Si<sub>0.52</sub>Al<sub>0.3</sub>Y<sub>0.18</sub>O<sub>1.237</sub>N<sub>0.349</sub> glass by HSE (remark: a learned potential made the glass) → calculated gap with tail states 4.86 eV
(MgO)<sub>0.588</sub>(Al<sub>2</sub>O<sub>3</sub>)<sub>0.176</sub>(SiO<sub>2</sub>)<sub>0.235</sub> glass by HSE (remark: a learned potential made the glass) → calculated gap with tail states 4.94 eV
Si<sub>0.61</sub>Ta<sub>0.34</sub>Al<sub>0.05</sub>O<sub>1.281</sub>N<sub>0.576</sub> glass by HSE (remark: a learned potential made the glass) → calculated gap with tail states 3.40 eV
(MgO)<sub>0.526</sub>(SiO<sub>2</sub>)<sub>0.421</sub>(Al<sub>2</sub>O<sub>3</sub>)<sub>0.053</sub> glass by HSE (remark: a learned potential made the glass) → calculated gap with tail states 5.30 eV
(SiO<sub>2</sub>)<sub>0.467</sub>(MgO)<sub>0.422</sub>(Ta<sub>2</sub>O<sub>5</sub>)<sub>0.111</sub> glass by HSE (remark: a learned potential made the glass) → calculated gap with tail states 5.33 eV
amorphous Mg54Si37Ti9 oxide by HSE (remark: a learned potential made the glass) → calculated gap with tail states 4.92 eV
(SiO<sub>2</sub>)<sub>0.83</sub>(Sc<sub>2</sub>O<sub>3</sub>)<sub>0.17</sub> glass by HSE (remark: a learned potential made the glass) → calculated gap with tail states 5.82 eV